Calculated properties

- AlGaIn4P6 (space group No. 8), +3% uniaxial deformation along [100], cell otherwise fixed: DFT (r2SCAN) orientationally averaged effective hole mass (harmonic average) 0.204 m_0
- LaLuSc2O6 (space group P-3m1), +1% biaxial strain in the (0001) plane, other dimensions held: DFT-PBE orientationally averaged effective hole mass (harmonic average) 1.890 m_0, E(ε) − E(0) 2.791 meV atom⁻¹, mean in-plane stress σ∥ (positive = tensile) 3.277 GPa
- KO3Ta (space group No. 221), (001) plane strained biaxially by -3%, remaining dimensions unchanged: DFT-PBEsol (remark: doubtful) orientationally averaged effective hole mass (harmonic average) 1.397 m_0
- AlAsGa3P3 (space group No. 8), [010] axis strained uniaxially by -1.5%: r2SCAN+rVV10 orientationally averaged effective hole mass (harmonic average) 0.226 m_0
- Ga3Al3As5P (space group P3m1): DFT-PBE orientationally averaged effective hole mass (harmonic average) 0.145 m_0
- hexagonal La2O3 (space group P-3m1), -1.5% biaxial strain in the (0001) plane: DFT (r2SCAN) (remark: doubtful) orientationally averaged effective hole mass (harmonic average) 1.355 m_0
- AsCrO4 (space group No. 63): DFT-PBE (remark: not the ground state) orientationally averaged effective hole mass (harmonic average) 2.090 m_0, maximum local spin moment 2.988 μB
- iridarsenite (As2Ir): DFT (LDA) orientationally averaged effective hole mass (harmonic average) 0.503 m_0